Q: What does DFT-LDA give for perovskite-structured KNbO3 (biaxially strained (111) film, ε = 0%, space group R3m, pseudo-cubic frame with a ≤ b ≤ c) (remark: not checked against measurements; functionals give different space groups)?
A: The mean Nb polar displacement ⟨ua⟩ is 0.074 Å, the mean polar off-centring of niobium along the b axis is 0.080 Å and the average polar displacement of Nb along c is 0.082 Å.